Calculated properties

[r2SCAN+rVV10] bare β-Si3N4(0001), Si atom (bonded to 2 C and 2 N, and to N of the surface) of intact adsorbed SiMe2(NMe2)2, coverage 0.67 per nm² (remark: the surface is metastable, as it has a lower form; at best metastable, as a reacted form is lower): shortest bond length Si-C = 1.87 Å, longest bond length Si-C = 1.89 Å, shortest bond length Si-N = 1.91 Å, longest bond length Si-N = 1.95 Å, bond length Si-N (to the surface) = 2.16 Å, height above the adsorbate-free surface's top heavy atom = 2.1 Å